First-principles data

We ran HISS on Oᵢ in indium gallium zinc oxide (space group P2/m) (ordered cations, spin moment of 1 μB in the -1 charge state and 0 μB in the -2 charge state) (remark: one charge is never the lowest (negative U); such values missed their lab check) and found that its vertical photoionisation energy for electron release from charge state -2 is 2.74 eV and its vertical photoluminescence energy for hole capture at charge -2 is 1.30 eV.

We ran r2SCAN meta-GGA on a Ga atom (bonded to 4 O; 3.21 Å from the defect) at an O vacancy holding one H (charge +1; as H on metal; the missing O was bonded to 1 In, 1 Ga and 2 Zn; nearest metals Zn at 2.0 Å, Zn at 2.0 Å, In at 2.5 Å, Ga at 2.9 Å and Ga at 3.2 Å) in amorphous In-Ga-Zn oxide (In:Ga:Zn = 3:1:2) (remark: not checked against measurements; a learned potential made the glass; without the cell's charged background, about 0.2 eV higher per unit of positive charge; with the core hole its sign may differ) and found that its initial-state Ga 1s core-level binding energy shift relative to the Ga average in the defect-free film is 0.00 eV and its initial-state contribution to the Ga 1s binding energy shift, referenced to the same atom with no defect present is 0.07 eV.

We ran ωB97M-V//PBE0-D3(BJ) on the gas-phase reaction AlH2I → AlI + H2 (remark: this method missed its lab check on main-group barriers; the program warned about an electronic state) and found that its Eyring activation enthalpy at 298 K (single step) is 301.3 kJ/mol.

We ran r2SCAN molecular dynamics on the O knock-on in aluminium oxide (corundum, CN = 4 (Al), 190 atoms, 0 K, PKA direction [-0.57 1 -0.43 -0.25], 48° off a PKA-to-ligand vector, impact parameter b = 1.1 Å to O 4.5 Å ahead) and found that its maximum kinetic energy of any atom other than the PKA at a recoil energy of 32.6 eV is 3.2 eV and its maximum kinetic energy of any atom other than the PKA at a recoil energy of 35.7 eV is 2.8 eV.